Calculated properties

We ran MACE-MPA-0 (machine-learned potential) on the (11-20) surface plane of trigonal CoAg (P3m1) (8.1 Å slab) and found that its γ_surf is 1.03 J m⁻². When Fe_Co in tetragonal NbCoAl5 (P4/mmm) (substituted fraction x = 1/4) is calculated with optB88-vdW (remark: doubtful: it includes the strain energy of another functional's geometry), the ΔE_sub is 0.31 eV. When P substituting for O (site 3 of 4) in CaZrTi2O7 (C2) (1 in 21) is calculated with r²SCAN+D3(BJ)-ATM, the total spin magnetic moment of the cell is 1 μ_B and the maximum spin magnetic moment on a single atom is 0.463 μ_B. When neutral V_O (next to 1 Ge) in monoclinic LaAlGeO5 (C2/c) (vs. pure elements, 48 atoms/cell) is calculated with HSE06 (remark: doubtful: it includes the strain energy of another functional's geometry), the defect formation enthalpy ΔH_f is 3.60 eV. When the (110) surface plane of tetragonal Rh4Ni (I4/m) (12.5 Å slab) is calculated with HSE06, the calculated band gap E_g is 0.00 eV. We ran PBEsol on the (100) surface plane of tetragonal GdPt2Ge2 (P4/nmm) (8.5 Å slab) and found that its E_vac − E_F is 4.26 eV. We ran r²SCAN+D3(BJ) on Hf2SeS3 (Pm) and found that its volume is 23.4 Å^3/atom. We ran PBEsol on Cr2NbMoN4 (P3m1) (remark: without LO-TO splitting) and found that its highest Γ-point phonon frequency is 638 cm⁻¹.